Simulation summary

| compound | space group | system | functional | remark | frequency at which the cumulative κL reaches 50% of its total [THz] | Λph at 50% cumulative κph [nm] |
|---|---|---|---|---|---|---|
| cubic In₂O₃ | - | phosphorus interstitial, charge +5, no free-carrier scattering, 1e20 defects/cm³, 300 K, relaxation-time approximation | HSE06 (partly with r2SCAN force constants) + T-matrix and Boltzmann transport | the same calculation in r2SCAN missed its lab check on dopants that give free carriers; the defect's scattering is probably a little low; rough, as an atom is too loosely held to be harmonic | 1.2 | 28 |
| monoclinic HfO₂ | - | magnesium interstitial, charge +2, no free-carrier scattering, 1e20 defects/cm³, 300 K, relaxation-time approximation | PBEsol (partly with r2SCAN force constants) + T-matrix and Boltzmann transport | the same calculation in r2SCAN missed its lab check on dopants that give free carriers; the defect's scattering is probably a little low; the host's anharmonic force constants fit less well than usual | 2.0 | 42 |
| zinc-blende AlAs | F-43m | Cr on Al's site, charge -1, 4 unpaired electrons, no free-carrier scattering, 1e20 defects/cm³, 300 K, relaxation-time approximation | PBEsol (partly with r2SCAN force constants) + T-matrix and Boltzmann transport | the same calculation in r2SCAN missed its lab check on dopants that give free carriers; the defect's scattering is probably a little low; leaves out scattering by the defect's spin or reorientation; from a small supercell, whose images affect the defect strongly; sensitive to a small gap between the defect's levels | 2.6 | 86 |
| 3C-SiC | - | gold substituting for carbon, charge +1, no free-carrier scattering, 1e20 defects/cm³, 300 K, relaxation-time approximation | r2SCAN + T-matrix and Boltzmann transport | this method missed its lab check on dopants that give free carriers; the defect's scattering is probably a little low; rough, as its electronic state depends on the k-points | 5.4 | 110 |
| rhombohedral GaInZnO₄ | #160 | gold substituting for indium, ordered model, neutral, 1e20 defects/cm³, 300 K, relaxation-time approximation | r2SCAN + T-matrix and Boltzmann transport | this method missed its lab check; the real, disordered material conducts heat much less well | 1.6 | 200 |
| diamond-cubic Ge | Fd-3m | interstitial P, charge -1, no free-carrier scattering, 1e20 defects/cm³, 300 K, relaxation-time approximation | r2SCAN + T-matrix and Boltzmann transport | this method missed its lab check on dopants that give free carriers; rough, as its electronic state depends on the k-points; rough, as an atom is too loosely held to be harmonic; sensitive to a small gap between the defect's levels | 0.97 | 870 |
| corundum (Al₂O₃) | - | silicon interstitial, charge +2, no free-carrier scattering, 1e20 defects/cm³, 300 K, relaxation-time approximation | HSE06 (partly with r2SCAN force constants) + T-matrix and Boltzmann transport | the same calculation in r2SCAN missed its lab check on dopants that give free carriers; the defect's scattering is probably a little low | 3.6 | 59 |
| diamond cubic Si | - | tantalum interstitial, charge +2, 3 unpaired electrons, no free-carrier scattering, 1e20 defects/cm³, 300 K, relaxation-time approximation | r2SCAN + T-matrix and Boltzmann transport | this method missed its lab check on dopants that give free carriers; leaves out scattering by the defect's spin or reorientation | 1.4 | 670 |
| wurtzite AlN | - | phosphorus interstitial, charge +5, no free-carrier scattering, 1e20 defects/cm³, 300 K, relaxation-time approximation | r2SCAN + T-matrix and Boltzmann transport | this method missed its lab check on dopants that give free carriers; the defect's scattering is probably a little low; its structure depends on the supercell's size | 2.8 | 990 |
| BN | F-43m | Co on B's site, neutral, 2 unpaired electrons, 1e20 defects/cm³, 300 K, relaxation-time approximation | PBEsol (partly with r2SCAN force constants) + T-matrix and Boltzmann transport | the same calculation in r2SCAN missed its lab check; leaves out scattering by the defect's spin or reorientation; rough, as its electronic state depends on the k-points; the force constants are rough; sensitive to a small gap between the defect's levels | 10 | 79 |
| zinc-blende GaSb | F-43m | Hf on Ga's site, charge +1, no free-carrier scattering, 1e20 defects/cm³, 300 K, relaxation-time approximation | r2SCAN + T-matrix and Boltzmann transport | this method missed its lab check on dopants that give free carriers; the defect's scattering is probably a little low | 1.0 | 180 |
| monoclinic Ga₂O₃ | - | tungsten substituting for gallium, octahedral Ga site, charge +2, 1 unpaired electron, no free-carrier scattering, 1e20 defects/cm³, 300 K, relaxation-time approximation | r2SCAN + T-matrix and Boltzmann transport | this method missed its lab check on dopants that give free carriers; the defect's scattering is probably a little low; leaves out scattering by the defect's spin or reorientation | 2.0 | 69 |
| zinc-blende ZnSe | F-43m | F on Se's site, charge +1, F relaxed off the site, no free-carrier scattering, 1e20 defects/cm³, 300 K, relaxation-time approximation | HSE06 (partly with r2SCAN force constants) + T-matrix and Boltzmann transport | the same calculation in r2SCAN missed its lab check on dopants that give free carriers; the defect's scattering is probably a little low | 1.2 | 56 |
| zinc-blende InAs | F-43m | Gd on In's site, neutral, 1e20 defects/cm³, 300 K, relaxation-time approximation | PBEsol (partly with r2SCAN force constants) + T-matrix and Boltzmann transport | the same calculation in r2SCAN missed its lab check; the host's gap nearly or wholly closes in this functional | 0.86 | 160 |